DFT results

* ordered Hf₀.₅Zr₀.₅O₂ (space group I4₁/a, tetragonal): MS0 formation energy referenced to the P42/nmc phases of HfO₂ and ZrO₂ 0.755 meV atom⁻¹